Calculated properties

compound  space group  theory  remark  result
Al3CoEr2  P6_3/mmc  r²SCAN  4f moments left out  logarithmic derivative of the magnetic moment with respect to volume 2.77; modulus of hydrostatic compression 91.9 GPa
MoNb2Hf  P4/mmm  r²SCAN  -  unscreened Drude plasma energy 6.22 eV; lowest unscreened intraband plasma energy over electric-field directions 5.37 eV; lowest plasmon energy 13.23 eV; LSPR quality factor −ε′/ε″ (λ = 633 nm) 0.10; solar-weighted absorptance of an optically thick sample 35 %; luminous transmittance of a 10 nm thick film 17 %